Simulation summary

Q: What does WC give for the point defect O_i^{0} in Mg7In2 in P-31m (27-site supercell)?
A: The density of electronic states g(E) within roughly 0.4 eV on either side of the Fermi level is 0.383 states/eV per atom.

Task: estimate the LDA result for the point defect As_P in Ba4GeP in P4/mmm (site fraction 1/4) (remark: doubtful: it includes the strain energy of another functional's geometry).
Answer: ΔE_sub -0.2 eV

Task: estimate the PBEsol result for a (100)-oriented CeTiGe surface in P4/nmm (d_slab = 10.0 Å).
Answer: surface energy 1.6 J/m²

Task: estimate the OFR2 result for A15 Cr3Pt in Pm-3n (remark: doubtful: it includes the strain energy of another functional's geometry).
Answer: ΔHf 0.0 eV/atom

Task: estimate the r2SCAN result for the point defect Va_Nb^{0} in TiNb2Sb in P42/mmc (32-site supercell).
Answer: density of electronic states g(E) within roughly 0.4 eV on either side of the Fermi level 0.962 states/eV per atom

Q: What does r2SCAN give for the point defect Ga_Cu^{0} in TaRhCuGa in F-43m (32-site supercell)?
A: The mean outward relaxation of the nearest neighbours around the defect is 0.045 Å and the largest host-atom relaxation distance is 0.061 Å.

Task: estimate the MS-PBEl result for vanadium substituting for titanium (3-fold site) in Ti2CoAl in Cm (site fraction 1/18) (remark: doubtful).
Answer: total magnetic moment per cell 5.871 μ_B and maximum local spin moment 0.868 μ_B

Q: What does r2SCANh give for Ca3PClBr2 in P4/mmm?
A: The calculated VBM–CBM gap is 2.6 eV.